Computed values

Within r2SCAN, LaRuPbSi (P21/m, No. 11) is found to have a mean distance between the lead site and the 3 closest atoms of 2.926 Å.